Computed values

Compound & System & Functional & Remark & Length of the new Cl-Zn bond in the product [Å] \\
\hline
fluorinated wz-ZnO(10-10), 11.9 F nm⁻² & ligand transfer F* + SnCl2 → Cl* + SnFCl, which hands Cl to a top Zn atom (originally bonded to 4 F and 1 O), 1.34 nm² cell & r²SCAN+rVV10 & the surface is metastable, as it has a lower form & 2.27 \\